| compound | space group | system | theory | remark | result |
|---|---|---|---|---|---|
| alpha-quartz GeO2 | P3121 | Al on Ge's site next to P on Ge's site, charge 0, C1 symmetry, local vibrational mode: the 8th highest of 12, in a phonon gap | r2SCAN | - | share of the mode's kinetic energy (on an O 1.55 Å from the defect's P, the higher in share of 2 such) 0.30; share of the mode's kinetic energy (on an O 1.55 Å from the defect's P, the lower in share of 2 such) 0.12; share of the mode's kinetic energy (on an O 1.50 Å from the defect's P) 0.12; share of the mode's kinetic energy (on an O 1.56 Å from the defect's P) 0.12; share of the mode's kinetic energy (on the defect's P) 0.09; share of the mode's kinetic energy (on an O 1.73 Å from the defect's Al) 0.02 |
| 4H-SiC | P63mc | C on Si's site next to C on Si's site, 4H polytype, charge +1, C1 symmetry, local vibrational mode: the 2nd highest of 5 | r2SCAN | may lie within the host's longitudinal optical band | share of the mode's kinetic energy (on the defect's C with the shorter distance to its nearest C) 0.50; share of the mode's kinetic energy (on a C 1.54 Å from the defect's C) 0.12; share of the mode's kinetic energy (on a C 1.53 Å from the defect's C, the higher in share of 2 such) 0.11; share of the mode's kinetic energy (on a C 1.53 Å from the defect's C, the lower in share of 2 such) 0.08; angle of the motion from the c axis (for the defect's C with the shorter distance to its nearest C) 21 degrees |
| rhombohedral AlLaO₃ | - | nitrogen–vacancy complex (N_O–V_Al), charge +1, C1 symmetry, local vibrational mode: the highest of 2, mainly a stretch of O-N | r2SCAN | - | share of the mode's kinetic energy (on the defect's N) 0.56; share of the mode's kinetic energy (on an O 1.34 Å from the defect's N) 0.34; share of the mode's kinetic energy (on an O 1.38 Å from the defect's N) 0.10; angle of the motion from the c axis (for the defect's N) 32 degrees |
| GaSb-I | - | interstitial hydrogen atom (Hᵢ), charge +1, C3v symmetry, local vibrational mode: the highest of 2, mainly a stretch of Sb-H | r2SCAN | - | share of the mode's kinetic energy (on the defect's H) 1; angle of the motion from a ⟨111⟩ direction (for the defect's H) 0 degrees |
| HfO2 | Pca21 | Si on Hf's site next to Ti on Hf's site, charge 0, C1 symmetry, local vibrational mode: the only one, mostly of atoms other than the defect's Si | r2SCAN | may lie within the host's longitudinal optical band | share of the mode's kinetic energy (on an O 1.73 Å from the defect's Si) 0.29; share of the mode's kinetic energy (on a nearby O) 0.26; share of the mode's kinetic energy (on an O 1.86 Å from the defect's Si) 0.17; share of the mode's kinetic energy (on an O 1.71 Å from the defect's Si) 0.06 |
| ZrHfO₄ | Pc, No. 7 | carbon–strontium complex (C_O–Sr_Hf), polar orthorhombic phase, Hf and Zr in alternate (001) planes, charge -2, at a 4-fold site of O, C1 symmetry, local vibrational mode: the only one, an asymmetric Zr-C-Hf stretch | r2SCAN | - | share of the mode's kinetic energy (on the defect's C) 0.86 |
| zinc blende GaAs | - | interstitial carbon atom (Cᵢ), charge 0, Cs but nearly C2v symmetry, local vibrational mode: the highest of 2, mainly a stretch of As-C | r2SCAN | the ground state's spin is unsure | share of the mode's kinetic energy (on the defect's C) 0.89; share of the mode's kinetic energy (on an As 1.84 Å from the defect's C) 0.10; angle of the motion from a ⟨100⟩ direction (for the defect's C) 10 degrees |
| zinc blende SiGe | - | tin–fluorine complex (Sn_Ge–Fᵢ), an ordered alloy, charge +1, C1 but nearly Cs symmetry, local vibrational mode: the 3rd highest of 5 found about its light atoms, mostly of atoms other than the defect's F | r2SCAN | the defect has a further local mode, which wasn't calculated | share of the mode's kinetic energy (on a Si 1.68 Å from the defect's F) 0.47; share of the mode's kinetic energy (on a nearby Ge) 0.09; share of the mode's kinetic energy (on the defect's F) 0.03; share of the mode's kinetic energy (on a nearby Si) 0.02 |
| zinc blende InP | F4̄3m, No. 216 | phosphorus–phosphorus complex (P_In–P_In), charge +2, Cs symmetry, local vibrational mode: the 11th highest of 12 found about its light atoms, in a phonon gap | r2SCAN | the defect has a further local mode, which wasn't calculated; further local modes may be missing; may depend on the cell's size and k-points | share of the mode's kinetic energy (on the defect's P with the shorter distance to its nearest P) 0.24; share of the mode's kinetic energy (on a P 2.28 Å from the defect's P, the higher in share of 2 such) 0.18; share of the mode's kinetic energy (on a P 2.28 Å from the defect's P, the lower in share of 2 such) 0.10; share of the mode's kinetic energy (on a P 2.23 Å from the defect's P) 0.06; share of the mode's kinetic energy (on a P 2.25 Å from the defect's P) 0.03; angle of the motion from a ⟨110⟩ direction (for the defect's P with the shorter distance to its nearest P) 15 degrees |
| cubic Y₂O₃ | Ia3̄, No. 206 | nitrogen on the oxygen site (N_O), charge +4, C1 symmetry, local vibrational mode: the 2nd highest of 3, an asymmetric O-N-O stretch | r2SCAN | - | share of the mode's kinetic energy (on the defect's N) 0.62; share of the mode's kinetic energy (on an O 1.37 Å from the defect's N) 0.21; share of the mode's kinetic energy (on an O 1.36 Å from the defect's N) 0.15; angle of the motion from a ⟨110⟩ direction (for the defect's N) 4 degrees |
| 2H-MoS2 | P63/mmc | F on S's site next to N on S's site, 2H polytype, at the measured lattice, charge 0, C3v symmetry, local vibrational mode: the 3rd highest of 3, mostly of atoms other than the defect's N and F, in a phonon gap | r2SCAN | - | share of the mode's kinetic energy (on a Mo 1.97 Å from the defect's N, the highest in share of 3 such) 0.20; share of the mode's kinetic energy (on a Mo 1.97 Å from the defect's N, the 2nd highest in share of 3 such) 0.19; share of the mode's kinetic energy (on a Mo 1.97 Å from the defect's N, the 3rd highest in share of 3 such) 0.18; share of the mode's kinetic energy (on the defect's N) 0.05; share of the mode's kinetic energy (on the defect's F) 0.02 |
| wurtzite GaN | - | beryllium–phosphorus complex (Be_Ga–P_N), charge 0, Cs symmetry, local vibrational mode: the 4th highest of 6, in a phonon gap | r2SCAN | - | share of the mode's kinetic energy (on the defect's Be) 0.24; share of the mode's kinetic energy (on an N 1.73 Å from the defect's Be) 0.23; share of the mode's kinetic energy (on a P 2.22 Å from the defect's Be) 0.15; share of the mode's kinetic energy (on an N 1.74 Å from the defect's Be, the higher in share of 2 such) 0.07; share of the mode's kinetic energy (on an N 1.74 Å from the defect's Be, the lower in share of 2 such) 0.07; share of the mode's kinetic energy (on a nearby Ga) 0.03 |
| diamond-cubic Ge | Fd-3m | P on Ge's site next to P on Ge's site, at the measured lattice, charge 0, D3d symmetry, local vibrational mode: the highest of 2, shared by the defect's P and P, 2-fold degenerate | r2SCAN | the cell may be too small; may depend on the cell's size and k-points | share of the mode's kinetic energy (on a Ge 2.35 Å from the defect's P, the 5th highest in share of 6 such) 0.03; share of the mode's kinetic energy (on a Ge 2.35 Å from the defect's P, the 6th highest in share of 6 such) 0.03 |
| cubic In₂O₃ | - | fluorine–silicon complex (F_O–Si_In), charge +2, C1 symmetry, local vibrational mode: the 3rd highest of 5 | r2SCAN | - | share of the mode's kinetic energy (on an O 1.70 Å from the defect's Si) 0.32; share of the mode's kinetic energy (on the defect's Si) 0.31; share of the mode's kinetic energy (on an O 1.69 Å from the defect's Si) 0.28; angle of the motion from a ⟨100⟩ direction (for the defect's Si) 13 degrees |
| zircon-type ZrSiO₄ | - | vacancy–hydrogen complex (V_Zr–Hᵢ), charge -3, C1 symmetry, local vibrational mode: the only one, mainly a stretch of O-H | r2SCAN | - | share of the mode's kinetic energy (on the defect's H) 0.94; share of the mode's kinetic energy (on an O 0.97 Å from the defect's H) 0.06; angle of the motion from the c axis (for the defect's H) 85 degrees |
| wurtzite ZnO | P63mc | Al on Zn's site next to Li on Zn's site, charge 0, Cs symmetry, local vibrational mode: the 2nd highest of 10 | r2SCAN | - | share of the mode's kinetic energy (on the defect's Al) 0.39; share of the mode's kinetic energy (on an O 1.79 Å from the defect's Al) 0.28; share of the mode's kinetic energy (on an O 1.80 Å from the defect's Al) 0.26; angle of the motion from the c axis (for the defect's Al) 90 degrees |
| beta-Ga₂O₃ | - | silicon–oxygen complex (Si_Ga–Oᵢ), charge -1, at a 4-fold site of Ga, C1 symmetry, local vibrational mode: the 2nd highest of 3 | r2SCAN | the structure may be metastable in r2SCAN | share of the mode's kinetic energy (on an O 2.34 Å from the defect's O) 0.50; share of the mode's kinetic energy (on an O 1.71 Å from the defect's Si, the higher in share of 2 such) 0.15; share of the mode's kinetic energy (on the defect's O) 0.13; share of the mode's kinetic energy (on the defect's Si) 0.09; share of the mode's kinetic energy (on an O 1.71 Å from the defect's Si, the lower in share of 2 such) 0.02 |
| α-Al₂O₃ | - | carbon–carbon complex (C_O–C_O), charge 0, C1 symmetry, local vibrational mode: the only one, mainly a stretch of C-C | r2SCAN | - | share of the mode's kinetic energy (on the other of the defect's two C) 0.51; share of the mode's kinetic energy (on one of the defect's two C) 0.47; angle of the motion from the c axis (for the other of the defect's two C) 36 degrees |
| periclase (MgO) | - | boron–nitrogen complex (B_Mg–N_O), charge 0, Cs symmetry, local vibrational mode: the highest of 4, shared by the defect's B and N | r2SCAN | - | share of the mode's kinetic energy (on the defect's B) 0.63; share of the mode's kinetic energy (on the defect's N) 0.34; angle of the motion from a ⟨111⟩ direction (for the defect's B) 25 degrees |
| Si-I | - | boron–iron complex (B_Si–Feᵢ), charge +1, Cs but nearly C3v symmetry, local vibrational mode: the 2nd highest of 2 | r2SCAN | - | share of the mode's kinetic energy (on the defect's B) 0.69; share of the mode's kinetic energy (on a Si 2.12 Å from the defect's B) 0.15; share of the mode's kinetic energy (on a Si 2.15 Å from the defect's B, the higher in share of 2 such) 0.04; share of the mode's kinetic energy (on a Si 2.15 Å from the defect's B, the lower in share of 2 such) 0.04; angle of the motion from a ⟨111⟩ direction (for the defect's B) 25 degrees |
| w-AlN | - | hafnium–hydrogen complex (Hf_Al–Hᵢ), charge 0, Cs symmetry, local vibrational mode: the highest of 3, mainly a stretch of Hf-H | r2SCAN | - | share of the mode's kinetic energy (on the defect's H) 0.99; angle of the motion from the c axis (for the defect's H) 76 degrees |
| HfSiO₄ | I4₁/amd, No. 141 | boron–silicon complex (B_Si–Si_Hf), charge -2, Cs symmetry, local vibrational mode: the highest of 3, in a phonon gap | r2SCAN | - | share of the mode's kinetic energy (on the defect's B) 0.36; share of the mode's kinetic energy (on an O 1.46 Å from the defect's B, the higher in share of 2 such) 0.25; share of the mode's kinetic energy (on an O 1.46 Å from the defect's B, the lower in share of 2 such) 0.22; share of the mode's kinetic energy (on an O 1.55 Å from the defect's B, the higher in share of 2 such) 0.05; share of the mode's kinetic energy (on an O 1.55 Å from the defect's B, the lower in share of 2 such) 0.05; angle of the motion from the c axis (for the defect's B) 3 degrees |
| rutile SnO2 | P42/mnm | Ga on Sn's site next to N on O's site, charge +4, C1 symmetry, local vibrational mode: the 4th highest of 4 found about its light atoms, in a phonon gap | r2SCAN | - | share of the mode's kinetic energy (on an O 1.27 Å from the defect's N) 0.23; share of the mode's kinetic energy (on the defect's N) 0.22; share of the mode's kinetic energy (on a nearby O, the highest in share of 3 such) 0.11; share of the mode's kinetic energy (on an O 1.26 Å from the defect's N) 0.09; share of the mode's kinetic energy (on a nearby O, the 2nd highest in share of 3 such) 0.08; share of the mode's kinetic energy (on a nearby O, the 3rd highest in share of 3 such) 0.07 |
| sphalerite (ZnS) | - | aluminum–hydrogen complex (Al_Zn–Hᵢ), charge 0, C3v symmetry, local vibrational mode: the 5th highest of 5, in a phonon gap | r2SCAN | - | share of the mode's kinetic energy (on the defect's Al) 0.36; share of the mode's kinetic energy (on an S 2.58 Å from the defect's Al) 0.23; share of the mode's kinetic energy (on an S 2.31 Å from the defect's Al, the highest in share of 3 such) 0.04; share of the mode's kinetic energy (on an S 2.31 Å from the defect's Al, the 2nd highest in share of 3 such) 0.03; share of the mode's kinetic energy (on an S 2.31 Å from the defect's Al, the 3rd highest in share of 3 such) 0.03; angle of the motion from a ⟨111⟩ direction (for the defect's Al) 2 degrees |